Crystal & Symmetry & Case & Method & Result \\
\hline
(11$\bar{2}$0) ordered Ga$_{0.75}$Al$_{0.25}$As surface & P3m1 & d$_{slab}$ = 8.0 Å & PBE0@PBE & E$_{vac}$ − E$_{VBM}$ 5.99 eV \\
(110) Tl$_{3}$In$_{2}$I$_{5}$ surface & C2/m & d$_{slab}$ = 9.2 Å & DFT-LDA & E$_{vac}$ − E$_{CBM}$ 3.31 eV \\
CrS$_{2}$ & P$\bar{3}$m1 & - & PBEsol+DMFT & theoretical energy gap 0.00 eV \\
MnCoPt$_{2}$Ni$_{2}$ & P2/m & - & GGA-PBEsol & E$_{form}$ -0.07 eV atom⁻¹ \\